DFT results

compound & symmetry & case & functional & remark & result \\
\hline
Sn2Ge3 & Cm & neutral Ge-on-Sn antisite (site 1 of 4), 30-atom cell & r²SCAN & - & average outward relaxation of the first-neighbor shell around the defect -0.130 Å; max. displacement of host atoms 0.131 Å \\
SnBi2As & C2/m, No. 12 & - & GGA-PBEsol & - & volume per atom 28.4 Å³ per atom \\
CuInSiSe4 & I-4 & Al substituting for Si, 1 in 5 & GGA-PBEsol & - & substitutional energy -0.32 eV \\
AlGeS3 & P-31m & - & rev-vdW-DF2 & - & volume per atom 20.3 Å³ per atom \\
Na10SrSn12 & I-43m & neutral Na-on-Sn antisite, 46-atom cell & GGA-PBEsol & doubtful: the result may have an error that comes from the set-up or the analysis & maximum atom-resolved spin moment 0.082 μ_B \\
VMnIr2 & P4/mmm, No. 123 & Rh atom occupying an Ir lattice site, 1 in 16 & r²SCAN & doubtful & electronic density of states near the Fermi level (within about 0.4 eV) 0.826 states/eV per atom; DOS spin polarization near E_F -35.12 %; net spin magnetization integrated over the cell 15.22 μ_B; maximum atom-resolved spin moment 3.264 μ_B \\
Ca2Mg6Y & P6/mmm, No. 191 & - & HSE & - & theoretical energy band gap 0.00 eV \\
BaMgPdAl & R3m, No. 160 & Ge atom occupying an Al lattice site, 1 in 8 & r²SCAN & - & electronic density of states near the Fermi level (within about 0.4 eV) 0.657 states/eV per atom \\